DFT results

With PBE0@PBE, we obtain for ordered Zn0.5Cd0.5Te [P-4m2, no. 115] a calculated smallest direct gap of 2.450 eV.
Calculations on ordered LiTa0.5Nb0.5O3 [R-3, no. 148] (under biaxial strain of +1.2% in the (0001) plane) with PBEsol0 yield a calculated smallest direct gap of 5.069 eV.
With PBE, we obtain for K4Sb2O5 [Amm2] (-2.4% uniaxial strain along [001]) (remark: doubtful: the gap is so narrow that the bands may be crossed or inverted) a calculated smallest direct gap of 0.035 eV.
With r2SCAN+rVV10, we obtain for WMoO4 [P-6m2] (+1% uniaxial strain along [1-100]) a calculated smallest direct gap of 1.356 eV.